First-principles data

H/4H-SiC(11$\bar{2}$0) at 11.2 H per nm², starting from the bare surface, removal of one surface atom as CH4(g), surface area of 1.07 nm² per cell by HSE06//r2SCAN+rVV10 (remark: not checked against measurements; an upper bound) => lowest removal energy found among the sites, with any ligands supplied by the surface 4.54 eV
H-terminated Ge(110) (one H per top Ge atom) with 6.6 H per nm² replaced by Br, removal of one surface atom as GeBr(g), surface area of 1.36 nm² per cell by r2SCAN+rVV10 (remark: not checked against measurements; an upper bound) => lowest removal energy found among the sites, with any ligands supplied by the surface 4.03 eV
previously adsorbate-free (110) face of rutile-structure GeO$_{2}$ loaded with 3.7 HF per square nanometer, removal of one surface atom as GeF4(g), surface area of 1.07 nm² per cell by r2SCAN+rVV10 (remark: not checked against measurements; an upper bound; sensitive to the slab's thickness) => lowest removal energy found among the sites, with any ligands supplied by the surface 6.23 eV
initially unpassivated In$_{0.5}$Ga$_{0.5}$As(110) with chlorine adsorbed to an areal density of 2.7 atoms/nm², removal of one surface atom as InCl3(g), surface area of 1.46 nm² per cell by HSE06//r2SCAN+rVV10 (remark: not checked against measurements; a rebuilt layer, which a real surface needn't reach; an upper bound; the alloy is an ordered stand-in) => lowest removal energy found among the sites, with any ligands supplied by the surface 2.57 eV
initially unpassivated TiN(100) with iodine adsorbed to an areal density of 11.2 atoms/nm², removal of one surface atom as TiI3(g), surface area of 0.71 nm² per cell by rev-vdW-DF2//r2SCAN+rVV10 (remark: not checked against measurements; a rebuilt layer, which a real surface needn't reach; an upper bound) => lowest removal energy found among the sites, with any ligands supplied by the surface 2.08 eV
initially bare SrO-terminated tetragonal SrTiO$_{3}$(001) surface with 2 Cl in place of each of 7.4 O per nm², removal of one surface atom as TiCl4(g), surface area of 1.21 nm² per cell by HSE06//r2SCAN+rVV10 (remark: not checked against measurements; a rebuilt layer, which a real surface needn't reach; an upper bound) => lowest removal energy found among the sites, with any ligands supplied by the surface 3.98 eV
hydroxylated α-Al2O3(1-102), with 4.1 terminal OH and 4.1 bridging OH per nm², after adsorbing 1.6 HF per nm², removal of one surface atom as H2O(g), surface area of 1.22 nm² per cell by r2SCAN+rVV10 (remark: not checked against measurements; an upper bound; the starting surface has a lower form) => lowest removal energy found among the sites, with any ligands supplied by the surface 1.86 eV
HF-dosed m-WO$_{3}$(001), initially clean, at an uptake of 1.8 HF nm⁻², removal of one surface atom as WO2F2(g), surface area of 1.08 nm² per cell by rev-vdW-DF2//r2SCAN+rVV10 (remark: not checked against measurements; an upper bound) => lowest removal energy found among the sites, with any ligands supplied by the surface 4.05 eV
rearranged form of amorphous HfO2 with F, after adsorbing 5.0 HF per nm², removal of one surface atom as H2O(g), 1.20 nm² cell by HSE06//r2SCAN+rVV10 (remark: not checked against measurements; a rebuilt layer, which a real surface needn't reach; an upper bound; one patch of a glass that a learned potential made) => lowest removal energy found among the sites, with any ligands supplied by the surface 1.17 eV
(10$\bar{1}$0) surface of GaN, capped with one F per top-layer Ga and one H per top-layer N, after removal of 4.1 N per nm² with 3 F put in place of each, removal of one surface atom as GaF3(g), surface area of 0.99 nm² per cell by HSE06//r2SCAN+rVV10 (remark: not checked against measurements; an upper bound) => lowest removal energy found among the sites, with any ligands supplied by the surface 1.63 eV
initially bare cubic TaN(100), after adsorbing 7.8 O per nm², removal of one surface atom as Ta(g), 0.77 nm² cell by RPBE//r2SCAN+rVV10 (remark: not checked against measurements; a rebuilt layer, which a real surface needn't reach; an upper bound; r2SCAN+rVV10's magnetism here may be an artefact; the starting surface has a lower form) => lowest removal energy found among the sites, with any ligands supplied by the surface 8.52 eV
initially bare Rh(111), after adsorbing 12.1 S per nm², removal of one surface atom as Rh(g), 0.75 nm² cell by r2SCAN+rVV10 (remark: not checked against measurements; a rebuilt layer, which a real surface needn't reach; an upper bound; r2SCAN+rVV10's magnetism here may be an artefact) => lowest removal energy found among the sites, with any ligands supplied by the surface 6.34 eV
initially bare hexagonal La$_{2}$O$_{3}$(0001) after adsorption of 11.6 HBr per nm², removal of one surface atom as H2O(g), surface area of 1.20 nm² per cell by RPBE//r2SCAN+rVV10 (remark: not checked against measurements; a rebuilt layer, which a real surface needn't reach; an upper bound) => lowest removal energy found among the sites, with any ligands supplied by the surface 0.56 eV
initially clean Ir(100) after adsorption of 3.4 O atoms per nm², removal of one surface atom as IrO3(g), surface area of 1.18 nm² per cell by r2SCAN+rVV10 (remark: not checked against measurements; an upper bound) => lowest removal energy found among the sites, with any ligands supplied by the surface 7.15 eV
initially bare (100) surface of ZrN after replacing 2.4 N per nm² with 3 Cl each, removal of one surface atom as ZrCl4(g), surface area of 0.84 nm² per cell by rev-vdW-DF2//r2SCAN+rVV10 (remark: not checked against measurements; an upper bound) => lowest removal energy found among the sites, with any ligands supplied by the surface 5.33 eV
initially unpassivated InP(110) with oxygen adsorbed to an areal density of 12.2 atoms/nm², removal of one surface atom as PO(g), surface area of 1.47 nm² per cell by rev-vdW-DF2//r2SCAN+rVV10 (remark: not checked against measurements; a rebuilt layer, which a real surface needn't reach; an upper bound) => lowest removal energy found among the sites, with any ligands supplied by the surface 6.04 eV
hydroxylated bixbyite Y2O3(111), with 3.1 bridging OH per nm², after adsorbing 2.1 HCl per nm², removal of one surface atom as H2O(g), 1.94 nm² cell by RPBE//r2SCAN+rVV10 (remark: not checked against measurements; a rebuilt layer, which a real surface needn't reach; an upper bound) => lowest removal energy found among the sites, with any ligands supplied by the surface 1.54 eV
initially clean Ag(111) after adsorption of 13.9 S atoms per nm², removal of one surface atom as Ag(g), surface area of 0.86 nm² per cell by RPBE//r2SCAN+rVV10 (remark: not checked against measurements; a rebuilt layer, which a real surface needn't reach; an upper bound) => lowest removal energy found among the sites, with any ligands supplied by the surface 1.99 eV
I/Si(111), coverage 7.8 I nm⁻², adsorbed on the clean 2×2 adatom/rest-atom reconstruction, removal of one surface atom as SiI2(g), surface area of 1.53 nm² per cell by RPBE//r2SCAN+rVV10 (remark: not checked against measurements; a rebuilt layer, which a real surface needn't reach; an upper bound) => lowest removal energy found among the sites, with any ligands supplied by the surface 0.39 eV
HBr-dosed m-ZrO$_{2}$($\bar{1}$11), initially clean, at an uptake of 10.5 HBr nm⁻², removal of one surface atom as ZrBr4(g), surface area of 1.33 nm² per cell by rev-vdW-DF2//r2SCAN+rVV10 (remark: not checked against measurements; a rebuilt layer, which a real surface needn't reach; an upper bound) => lowest removal energy found among the sites, with any ligands supplied by the surface 2.33 eV
(111) surface of CoSi$_{2}$, terminated by a Si-Co-Si trilayer and initially bare, after adsorbing 0.9 I per square nanometre, removal of one surface atom as Co(g), surface area of 1.10 nm² per cell by r2SCAN+rVV10 (remark: not checked against measurements; an upper bound) => lowest removal energy found among the sites, with any ligands supplied by the surface 6.07 eV
initially clean Pd(100) after adsorption of 3.3 Cl atoms per nm², removal of one surface atom as PdCl2(g), surface area of 1.21 nm² per cell by r2SCAN+rVV10 (remark: not checked against measurements; an upper bound; its electronic state is in doubt; r2SCAN+rVV10's magnetism here may be an artefact) => lowest removal energy found among the sites, with any ligands supplied by the surface 6.37 eV
originally adsorbate-free (111) facet of bixbyite In$_{2}$O$_{3}$ after an uptake of 10.1 HCl per nm², removal of one surface atom as H2O(g), surface area of 1.78 nm² per cell by r2SCAN+rVV10 (remark: not checked against measurements; a rebuilt layer, which a real surface needn't reach; an upper bound) => lowest removal energy found among the sites, with any ligands supplied by the surface 1.27 eV
(0001) surface of ruthenium with a quarter monolayer of oxygen in a (2×2) array of hcp hollows, following uptake of 15.9 fluorine atoms per square nanometer, removal of one surface atom as RuO2F2(g), surface area of 1.01 nm² per cell by RPBE//r2SCAN+rVV10 (remark: not checked against measurements; a rebuilt layer, which a real surface needn't reach; an upper bound) => lowest removal energy found among the sites, with any ligands supplied by the surface 0.65 eV